Task: estimate the vdW-DF-C09 result for Sr substituting for Rb in Rb2MnBr4 [I4/mmm] (1 in 8) (remark: doubtful).
Answer: total magnetization of the cell 0.059 Bohr magnetons and maximum local spin moment 4.225 Bohr magnetons

Task: estimate the r2SCAN result for Sc6WSb2(10-10) [#189] (19.6 Å thick film).
Answer: surface energy γ 1.04 J/m²

Q: What does HSE06 give for Ti3Rh(001) [#63] (8.8 Å thick film)?
A: The density of states within about 0.2 eV of the Fermi energy is 0.658 states/eV per atom.

Q: What does r2SCAN give for a neutral Ta vacancy (9-fold site) in Ta3Cu2 [I4/mmm] (25-atom cell, Cu-rich)?
A: The ΔE_f is 2.89 eV.

Task: estimate the HISS result for PdNi2Sn4(0001) [#166] (8.9 Å thick film) (remark: doubtful: it includes the strain energy of another functional's geometry).
Answer: surface energy γ 1.05 J/m²

Task: estimate the HSE06 result for K2MnSe2 [#72] (remark: not the ground state).
Answer: calculated widest gap in the density of states around E_F 2.589 eV, calculated energy of the lowest unoccupied state relative to the highest occupied state 2.589 eV and maximum local spin moment 4.512 Bohr magnetons

Q: What does vdW-DF2 give for ZrSnSe4 [#13]?
A: The ΔE_f is -0.77 eV/atom.

Q: What does HSE06 give for silver-site nickel in BaAgSb [#194] (substituted fraction x = 1/8) (remark: doubtful: it includes the strain energy of another functional's geometry)?
A: The ΔE_sub is 0.87 eV.

Q: What does HSE06 give for Mn2Pd3Ag4Au2 [#12]?
A: The net spin moment is 0.84 Bohr magnetons per atom.

Q: What does PBEsol give for tin-site gallium in Mn2AgSnSe4 [#121] (substituted fraction x = 1/4)?
A: The density of states within about 0.4 eV of the Fermi energy is 0.244 states/eV per atom, the total magnetization of the cell is 0.000 Bohr magnetons and the maximum local spin moment is 3.908 Bohr magnetons.

Task: estimate the r2SCAN+D4 result for a neutral indium vacancy (site 1 of 2) in In2Al4N5As [#156] (48 atoms per supercell, pure elements as reference) (remark: doubtful).
Answer: ΔE_f 3.63 eV

Task: estimate the r2SCAN result for lanthanum-site barium in LaNi2O4 [#15] (substituted fraction x = 1/4).
Answer: unit cell dimension a 8.361 Å, unit cell dimension b 9.635 Å, c 5.872 Å, average bond length at the dopant site (8 nearest neighbors) 2.716 Å and relative change in volume per atom 2.965 %